{"compound": "Gd4Ag15In5", "space_group": "R3m", "method": "r2SCAN", "net magnetization [μB per atom]": 1.24}
{"compound": "Ti3Mo", "space_group": "Immm", "method": "r2SCAN", "net magnetization [μB per atom]": 0.00}
{"compound": "ThIrH5", "space_group": "Pmc21", "method": "r2SCAN", "net magnetization [μB per atom]": 0.00}
{"compound": "RbSbF6", "space_group": "Fm-3m", "method": "r2SCAN", "net magnetization [μB per atom]": 0.00}
{"compound": "CsBaNpZrO6", "space_group": "P4/nmm", "method": "r2SCAN", "net magnetization [μB per atom]": 0.00}
{"compound": "La4Y2O9", "space_group": "C2/m", "method": "PBE", "net magnetization [μB per atom]": 0.00}
{"compound": "Cs3AlF6", "space_group": "Fm-3m", "method": "PBE", "net magnetization [μB per atom]": 0.00}
{"compound": "LaAu2", "space_group": "Fd-3m", "method": "PBE", "net magnetization [μB per atom]": 0.00}
{"compound": "ScMgAu", "space_group": "P-62m", "method": "r2SCAN", "net magnetization [μB per atom]": 0.00}
{"compound": "Li5CuAs2", "space_group": "Pmmn", "method": "r²SCAN+rVV10", "net magnetization [μB per atom]": 0.00}
{"compound": "RbK2Cd3Sb3", "space_group": "R32", "method": "HSEsol", "net magnetization [μB per atom]": 0.00}
{"compound": "Sr2ZnO2Cl2", "space_group": "I4/mmm", "method": "r²SCAN+rVV10", "net magnetization [μB per atom]": 0.00}